Calculated properties

- gaseous SnF4(OH2), name: aquatetrafluorotin: binary-encounter-Bethe (BEB) theory on G0W0 levels//ωB97X-D3(BJ) (remark: not checked against measurements) electron-impact total ionization cross section (TICS) at 15 eV 0.0292 Å², electron-impact total ionization cross section (TICS) at 20 eV 1.55 Å², electron-impact total ionization cross section (TICS) at 30 eV 4.66 Å², electron-impact total ionization cross section (TICS) at 50 eV 8.00 Å², electron-impact total ionization cross section (TICS) at 70 eV 9.38 Å², electron-impact total ionization cross section (TICS) at 100 eV 9.97 Å²